At the RPBE//rev-vdW-DF2 level, the reaction Mo(CH3C(CH2)(CH3)N)((CH3)3CN)(N(CH3)2)2* → Mo((CH3)3CN)(N(CH3)2)2* + CH3C(CH2)(CH3)N* on Mo(321) (remark: this method puts whole depositions too far uphill) shows a reaction energy (each species adsorbed separately) of -1.70 eV.
According to optB88-vdW//r2SCAN+rVV10, the reaction HexSH → C6H13S* + H* (by C-H scission; HexSH = hexanethiol) on clean (0001) facet of Ru (simulation cell cross-section 1.01 nm²) (remark: not checked against measurements) has a reaction energy (from the separated reactants to the adsorbed products, with the surface annealed) of -2.03 eV.